First-principles data

| Crystal | Symmetry | Case | Functional | Result | observed |
|---|---|---|---|---|---|
| ω-Ta | - | - | r2SCAN meta-GGA | length of lattice vector a 4.856 angstrom; unit-cell edge length c 2.712 angstrom; mass per unit volume 16.28 g/cm3; average nearest-neighbour interatomic distance 2.712 angstrom; mean interatomic distance between tantalum and its 11 nearest neighbouring atoms 2.984 angstrom | Ta (bcc, Im-3m): density = 16654 kg/m³ (293 K) |
| gamma-TiAl | - | - | r2SCAN meta-GGA | length of lattice vector a 2.816 angstrom; unit-cell edge length c 4.049 angstrom | TiAl (tetragonal P4/mmm): a = 2.831, c = 4.067 Å (phase in multiphase Ta-doped Ti-Al alloy, XRD Rietveld refinement) |
| D022 TiAl3 | - | magnesium on the titanium site (MgTi), 20% Mg-doped | r2SCAN meta-GGA | length of lattice vector a 3.875 angstrom; unit-cell edge length c 8.489 angstrom; mean distance between the dopant and its 12 nearest neighbours 2.878 angstrom; per-atom volume change ΔV/V_0 1.799 % | - |
| Al2 Mg1 O4 | I4_1/amd, #141 | platinum on the aluminum site (PtAl), 1/8 substitution | r2SCAN meta-GGA | length of lattice vector a 5.796 angstrom; unit-cell edge length c 8.131 angstrom; mean distance between the dopant and its 6 nearest neighbours 2.118 angstrom; per-atom volume change ΔV/V_0 3.606 % | - |
| Sn5 Sr1 | Immm, #71 | - | r2SCAN meta-GGA | length of lattice vector a 4.552 angstrom; lattice parameter b 7.122 angstrom; unit-cell edge length c 10.93 angstrom; mass per unit volume 6.383 g/cm3; average nearest-neighbour interatomic distance 3.102 angstrom; shortest interatomic distance d_min 2.950 angstrom | - |
| Co4 Fe1 | P-6m2, #187 | nickel on the iron site (NiFe), 25% Ni-doped | DFT (PBEsol) | length of lattice vector a 2.452 angstrom; unit-cell edge length c 20.01 angstrom; mean distance between the dopant and its 12 nearest neighbours 2.452 angstrom; per-atom volume change ΔV/V_0 0.586 % | - |
| C1 Mn1 N2 | R-3m, #166 | germanium on the nitrogen site (GeN), 1/16 substitution | r2SCAN meta-GGA | length of lattice vector a 3.383 angstrom; unit-cell edge length c 14.51 angstrom; ⟨d_NN⟩ at the dopant site 1.785 angstrom; per-atom volume change ΔV/V_0 5.151 % | - |
| Rb2TcCl2I4 | C2/m | - | r2SCAN meta-GGA | length of lattice vector a 12.80 angstrom; lattice parameter b 7.993 angstrom; unit-cell edge length c 8.101 angstrom; mass per unit volume 4.338 g/cm3; average nearest-neighbour interatomic distance 2.751 angstrom; β (conventional cell) 128.5 degrees | - |
| O9 Te4 | R-3, #148 | iron on the tellurium site (FeTe) (6-fold site), 1/8 substitution | r2SCAN+rVV10 | length of lattice vector a 9.256 angstrom; unit-cell edge length c 14.03 angstrom; mean distance between the dopant and its 6 nearest neighbours 1.855 angstrom; per-atom volume change ΔV/V_0 -3.970 % | - |
| Ga1 Ir3 Y2 | P6_3/mmc, #194 | - | r2SCAN meta-GGA | length of lattice vector a 5.531 angstrom; unit-cell edge length c 8.074 angstrom; mass per unit volume 12.80 g/cm3; average nearest-neighbour interatomic distance 2.718 angstrom; shortest interatomic distance d_min 2.593 angstrom | - |
| Al7 As5 N2 | Cm, #8 | - | r2SCAN meta-GGA | length of lattice vector a 6.409 angstrom; lattice parameter b 26.53 angstrom; unit-cell edge length c 3.739 angstrom | - |
| Ta2Si | I4/mcm | Cd substituting for Si, 1 in 8 | r2SCAN meta-GGA | length of lattice vector a 6.213 angstrom; unit-cell edge length c 5.084 angstrom; mean distance between the dopant and its 10 nearest neighbours 2.702 angstrom; per-atom volume change ΔV/V_0 2.149 % | - |
| Co2 Fe3 Ni2 Pt7 | P4/mmm, #123 | aluminum on the platinum site (AlPt) (next to 8 Co and 4 Pt), 7.14% Al-doped | DFT (PBEsol) | length of lattice vector a 2.665 angstrom; unit-cell edge length c 25.68 angstrom; mean distance between the dopant and its 12 nearest neighbours 2.643 angstrom; per-atom volume change ΔV/V_0 -0.555 % | - |
| Pt5In2 | Cccm | - | r2SCAN meta-GGA | length of lattice vector a 6.850 angstrom; lattice parameter b 12.26 angstrom; unit-cell edge length c 5.693 angstrom | - |
| Ag1 Pd4 | C2/m, #12 | indium on the palladium site (InPd) (next to 4 Ag and 8 Pd), 1/28 substitution | r2SCAN meta-GGA | length of lattice vector a 4.860 angstrom; lattice parameter b 13.96 angstrom; unit-cell edge length c 2.782 angstrom; mean distance between the dopant and its 12 nearest neighbours 2.814 angstrom; per-atom volume change ΔV/V_0 0.761 % | - |
| Ag3 Al3 Cu2 | R3m, #160 | - | r2SCAN meta-GGA | length of lattice vector a 2.846 angstrom; unit-cell edge length c 52.53 angstrom | - |
| LaNbPO | P4/nmm | - | r2SCAN meta-GGA | length of lattice vector a 4.047 angstrom; unit-cell edge length c 9.263 angstrom; mass per unit volume 6.102 g/cm3; average nearest-neighbour interatomic distance 2.469 angstrom; shortest interatomic distance d_min 2.369 angstrom | - |
| C7 Hf2 Ta2 V3 | R3m, #160 | titanium on the vanadium site (Ti_V) (site 3 of 3), 16.7% Ti-doped | r2SCAN meta-GGA | length of lattice vector a 3.120 angstrom; unit-cell edge length c 53.02 angstrom; mean distance between the dopant and its 6 nearest neighbours 2.190 angstrom; per-atom volume change ΔV/V_0 0.847 % | - |
| Co3 Fe1 Mn1 Ni3 | C2/m, #12 | - | DFT (PBEsol) | length of lattice vector a 6.959 angstrom; lattice parameter b 6.931 angstrom; unit-cell edge length c 4.939 angstrom; mass per unit volume 9.095 g/cm3; average nearest-neighbour interatomic distance 2.456 angstrom; β (conventional cell) 134.7 degrees | - |
| Ba2 Mn1 O6 U1 | Fm-3m, #225 | tungsten on the uranium site (WU), 1/4 substitution | DFT (PBEsol) | length of lattice vector a 8.268 angstrom; mean distance between the dopant and its 6 nearest neighbours 1.923 angstrom; per-atom volume change ΔV/V_0 -3.231 % | - |
| Ba2As | - | (100) film, about 10 Å thick | DFT (PBEsol) | length of lattice vector a 4.904 angstrom; lattice parameter b 17.80 angstrom; average nearest-neighbour interatomic distance 3.259 angstrom; separation of the outermost nuclei along the surface normal 9.167 angstrom | - |
| rock-salt InAs | Fm-3m, #225 | tin on the indium site (SnIn), 1/16 substitution | DFT (PBEsol) | length of lattice vector a 5.657 angstrom; mean distance between the dopant and its 6 nearest neighbours 2.834 angstrom; per-atom volume change ΔV/V_0 0.067 % | - |
| S3 Sn2 | - | sheet | r2SCAN meta-GGA | length of lattice vector a 3.710 angstrom; lattice parameter b 10.66 angstrom; separation of the outermost nuclei along the surface normal 3.801 angstrom | - |
| Cu3 Sn1 | P6_3/mmc, #194 | - | r2SCAN meta-GGA | length of lattice vector a 5.526 angstrom; unit-cell edge length c 4.250 angstrom | - |